PBEsol on HSE06 geometries run on gallium nitride (GaN), Ca_Ga-Fe_Ga, charge -1, spin 5/2, about Cs symmetry, nucleus: Ga with 4 N at 1.89 to 1.97 Å, 3.29 Å from the atom with the most spin, mean of 2 alike finished: ⁶⁹Ga quadrupolar coupling constant CQ = -10.9 MHz, Voronoi atomic spin population ρ = 0.012 electrons
HSE06 run on beta-gallium(III) oxide, N_O-Zn_Ga, charge +3, spin 1/2, on the Ga site with 4 O at a mean 1.84 Å and the O site with 3 Ga at a mean 1.91 Å, about Cs symmetry, nucleus: Ga with 6 O at 1.86 to 2.25 Å, 2.62 Å from the atom with the most spin (remark: the sign means little, as η is near 1) finished: ⁶⁹Ga quadrupolar coupling constant CQ = -35.1 MHz, asymmetry parameter η = 0.97